Simulation summary

- TaNb6Au (Pm-3, #200): BLYP average volume per atom 19.0 Å³ per atom